DFT results

DFT (PBEsol) predicts that FeIr3 (P2/m) has a transverse speed of sound in a polycrystal of 3.172 km/s and an elastic Debye temperature of 440.4 K.

MACE-MPA-0 (machine-learned potential) gives Cd$_{2}$SnPbSb$_{4}$ (I$\bar{4}$) a transverse speed of sound in a polycrystal of 1.337 km/s and an elastic Debye temperature of 135.4 K.

DFT (PBEsol) predicts that ordered CuAl$_{0.5}$Ga$_{0.5}$Cl$_{4}$ (C2) has a transverse speed of sound in a polycrystal of 1.505 km/s and an elastic Debye temperature of 168.9 K.

DFT (PBEsol) predicts that Sr$_{2}$Ag$_{2}$NiO$_{2}$Se$_{2}$ (I4/mmm) has a transverse speed of sound in a polycrystal of 2.231 km/s and an elastic Debye temperature of 286.6 K.